DFT results

We ran DFT-HSE06 on a neutral Zn-on-Ti antisite defect in HfTi2Zn3 (P4/mmm) (24-atom supercell, elemental reference states) (remark: doubtful: it includes the strain energy of another functional's geometry) and found that its formation enthalpy is 0.5 eV.

We ran MACE-MPA-0 (machine-learned potential) on a neutral Bi-on-Te antisite (site 3 of 4) in MnBi2Te4 (P-1) (28-atom cell, from the pure elements) (remark: not the ground state) and found that its formation enthalpy is 0.7 eV.

We ran DFT-PBEsol on a neutral Ni-on-Sn antisite defect in HfRhNiSn (F-43m) (32-atom supercell, elemental reference states) and found that its formation enthalpy is 1.2 eV.

We ran DFT-PBEsol on a neutral Y interstitial in YAgSeTe (Cmm2) (32-atom cell, from the pure elements) and found that its formation enthalpy is -0.4 eV.

We ran rev-vdW-DF2 on a neutral Ag monovacancy in Y3Pd3Ag2 (P6_3/mcm) (32-atom supercell, elemental reference states) (remark: doubtful: it includes the strain energy of another functional's geometry) and found that its formation enthalpy is 1.3 eV.

We ran optPBE-vdW on a neutral Ir monovacancy (site 4 of 4) in Nb2Ir9Rh (P4/mmm) (48-atom supercell, elemental reference states) (remark: doubtful: it includes the strain energy of another functional's geometry) and found that its formation enthalpy is 2.0 eV.

We ran PET-MAD-S 1.6 (machine-learned potential) on neutral interstitial In in CuIn (I4/m) (24-atom simulation cell, In-rich chemical potentials) and found that its formation enthalpy is 0.7 eV.

We ran PET-OMat-S (machine-learned potential) on a neutral vanadium monovacancy in VRh7 (Fm-3m) (32-atom simulation cell, Rh-rich chemical potentials) and found that its formation enthalpy is 0.9 eV.

When a neutral F vacancy (site 3 of 6) in a sheet of ZnBi2F12 (30-atom cell, from the pure elements) is calculated with DFT (LDA) (remark: doubtful: it includes the strain energy of another functional's geometry), the formation enthalpy is 1.9 eV.

When neutral N in an interstitial position in Ba7Bi3O2 (I4/mmm) (24-atom supercell, elemental reference states) is calculated with r2SCAN+SOC (remark: doubtful: it includes the strain energy of another functional's geometry), the formation enthalpy is -0.1 eV.

When a neutral As monovacancy (next to 2 Al and 2 Ga) in Ga5AlN4As2 (Cm) (36-atom supercell, elemental reference states) is calculated with DFT-r2SCAN, the formation enthalpy is 0.7 eV.

We ran DFT-HSE06 on a neutral In monovacancy (site 3 of 6) in In6GaTe4Se3 (Cm) (42-atom supercell, elemental reference states) (remark: doubtful: it includes the strain energy of another functional's geometry) and found that its formation enthalpy is 0.1 eV.